Within r2SCAN, Ni_Pd in MgSc4PdCu2 [R-3m, No. 166] (1 in 4) is found to have a lattice constant a of 4.694 Å, a lattice constant c of 23.14 Å, a mean distance from the doped site to its 8 nearest neighbours of 2.744 Å and a change in volume per atom of -0.896 %.
the half-Heusler MgPdSb(110) surface [F-43m, No. 216] (6.6 Å film) was studied in r2SCAN+SOC, where its theoretical band gap equals 0.00 eV.
Within r2SCAN+D3(BJ)-ATM+SOC, I_Te in Pd5Ag2Te [I4mm, No. 107] (1 in 4) (remark: doubtful: it includes the strain energy of another functional's geometry) is found to have a substitution energy of 1.43 eV.
Cd3Hg2S2Te3 [Cm, No. 8] was studied in PBEsol, where its formation energy equals -0.30 eV per atom.
A neutral In-on-Ga antisite in MgInGaTe4 [I-4] (35-atom cell) was studied in HSE06, where its mean outward shift of the defect site's first shell of neighbours equals 0.155 Å and its largest shift of a host atom equals 0.155 Å.
the B4P3As(11-20) surface [P3m1, No. 156] (4.8 Å film) was studied in r2SCAN, where its surface energy equals 1.68 J/m².
Within HISS, the (100) surface of V4NiGa [Cmmm] (3.9 Å film) is found to have a work function of 4.16 eV.
Within r2SCAN+SOC, Ba2MgAu [R3m, No. 160] is found to have a density of states within about 0.2 eV of the Fermi level of 0.901 states/eV per atom and a mean Fermi velocity of 3.304 10⁵ m/s.